Task: estimate the DFT-r2SCAN result for S9 Sc6 Se3 Tl1 Y2 (P-3m1).
Answer: bulk modulus B0 29 GPa

Task: estimate the r2SCAN+rVV10 result for Ca5Cd3O8 (calcium cadmium oxide) (R-3m).
Answer: bulk modulus B0 132 GPa